DFT results

| crystal | space group | case | method | result |
|---|---|---|---|---|
| MoTe2O7 | P2_1/c | Co_{i} | the study of a defect (r2SCAN+rVV10, against HSE06's band edges) | formation energy of the defect with the Fermi level at mid-gap, under growth conditions that favour it 0.83 eV; E_f(Co_i) at E_F = E_VBM + E_g/2 with μ_Co at its elemental value -0.56 eV |
| orpiment (As2S3) | P2_1/c | P_{S} | the study of a defect (r2SCAN+rVV10, against HSE06's band edges) | formation energy of the defect with the Fermi level at mid-gap, under growth conditions that favour it 1.64 eV |
| α-Ga2O3 | R-3c | interstitial H | the study of a defect (r2SCAN, against HSE06's band edges) | formation energy of the defect with the Fermi level at mid-gap, under growth conditions that favour it 0.55 eV |
| Al2ZnO4 spinel | Fd-3m | F_{i} | the study of a defect (r2SCAN, against HSE06's band edges) | formation energy of the defect with the Fermi level at mid-gap, under growth conditions that favour it 4.17 eV; E_f(F_i) at E_F = E_VBM + E_g/2 with μ_F at its elemental value 1.29 eV |
| Ga3ScO6 | Cm | H_{i} | the study of a defect (r2SCAN, against HSE06's band edges) | formation energy of the defect with the Fermi level at mid-gap, under growth conditions that favour it 0.17 eV |
| Al3SbTe2 | P3m1 | interstitial H | the study of a defect (r2SCAN+rVV10, against HSE06's band edges) | formation energy of the defect with the Fermi level at mid-gap, under growth conditions that favour it 0.84 eV |
| PdBa2O3 | Immm | K_{Ba} | the study of a defect (r2SCAN, against HSE06's band edges) | formation energy of the defect with the Fermi level at mid-gap, under growth conditions that favour it 0.21 eV |
| Al2BeMgSi2N6 | Pc | Na_{i} | the study of a defect (r2SCAN, against HSE06's band edges) | formation energy of the defect with the Fermi level at mid-gap, under growth conditions that favour it 4.62 eV; E_f(Na_i) at E_F = E_VBM + E_g/2 with μ_Na at its elemental value 4.62 eV |
| GaAl3Sb2As2 | C2 | interstitial H | the study of a defect (r2SCAN+rVV10, against HSE06's band edges) | formation energy of the defect with the Fermi level at mid-gap, under growth conditions that favour it 1.48 eV |
| Er6MgGe2S14 | P3 | interstitial H | the study of a defect (r2SCAN, against HSE06's band edges) | formation energy of the defect with the Fermi level at mid-gap, under growth conditions that favour it 1.10 eV |
| Li4CdTe3 | C2221 | Sb on Te's site | the study of a defect (r2SCAN+rVV10, against HSE06's band edges) | formation energy of the defect with the Fermi level at mid-gap, under growth conditions that favour it 0.76 eV |
| TiAlSbO6 | Pnc2 | F_{i} | the study of a defect (r2SCAN, against HSE06's band edges) | formation energy of the defect with the Fermi level at mid-gap, under growth conditions that favour it 4.10 eV; E_f(F_i) at E_F = E_VBM + E_g/2 with μ_F at its elemental value 1.34 eV |
| Al2Ag2Se3S | C2 | H_{i} | the study of a defect (r2SCAN, against HSE06's band edges) | formation energy of the defect with the Fermi level at mid-gap, under growth conditions that favour it 1.67 eV |
| SnBeLiPN4 | I-4 | H_{i} | the study of a defect (r2SCAN, against HSE06's band edges) | formation energy of the defect with the Fermi level at mid-gap, under growth conditions that favour it 1.20 eV |
| orthorhombic perovskite AlScO3 | - | Cl_{i} | the study of a defect (r2SCAN+rVV10, against HSE06's band edges) | formation energy of the defect with the Fermi level at mid-gap, under growth conditions that favour it 9.52 eV; E_f(Cl_i) at E_F = E_VBM + E_g/2 with μ_Cl at its elemental value 8.32 eV |
| AlSmO3 perovskite | - | Li_{i} | the study of a defect (r2SCAN, against HSE06's band edges, with one trapped carrier's self-interaction removed) | formation energy of the defect with the Fermi level at mid-gap, under growth conditions that favour it 1.84 eV; E_f(Li_i) at E_F = E_VBM + E_g/2 with μ_Li at its elemental value 1.48 eV |
| Bi4Si3O12 | I-43d | Na_{i} | the study of a defect (r2SCAN, against HSE06's band edges, with one trapped carrier's self-interaction removed) | formation energy of the defect with the Fermi level at mid-gap, under growth conditions that favour it 0.87 eV; E_f(Na_i) at E_F = E_VBM + E_g/2 with μ_Na at its elemental value -0.97 eV |
| InNaO2 | R-3m | Ca_{In} | the study of a defect (r2SCAN, against HSE06's band edges, with one trapped carrier's self-interaction removed) | formation energy of the defect with the Fermi level at mid-gap, under growth conditions that favour it 0.44 eV |
| Ag2S3 | Fdd2 | P_{S} | the study of a defect (r2SCAN+rVV10, against HSE06's band edges) | formation energy of the defect with the Fermi level at mid-gap, under growth conditions that favour it 1.00 eV |
| V2MgRb2Cs4O8Te | P-3m1 | N_{O} | the study of a defect (r2SCAN, against HSE06's band edges, with one trapped carrier's self-interaction removed) | formation energy of the defect with the Fermi level at mid-gap, under growth conditions that favour it 1.38 eV |
| GaAl3N4 | Pmn21 | interstitial Cu | the study of a defect (r2SCAN, against HSE06's band edges, with one trapped carrier's self-interaction removed) | formation energy of the defect with the Fermi level at mid-gap, under growth conditions that favour it 4.75 eV; E_f(Cu_i) at E_F = E_VBM + E_g/2 with μ_Cu at its elemental value 4.71 eV |
| BeZn2CdTe4 | I-42m | H_{i} | the study of a defect (r2SCAN+rVV10, against HSE06's band edges) | formation energy of the defect with the Fermi level at mid-gap, under growth conditions that favour it 1.82 eV |
| Cu3PSe3S | Pmn2_1 | H_{i} | the study of a defect (r2SCAN, against HSE06's band edges) | formation energy of the defect with the Fermi level at mid-gap, under growth conditions that favour it 1.84 eV |
| P2Te3 | P2_1/c | H_{i} | the study of a defect (r2SCAN+rVV10, against HSE06's band edges) | formation energy of the defect with the Fermi level at mid-gap, under growth conditions that favour it 1.13 eV |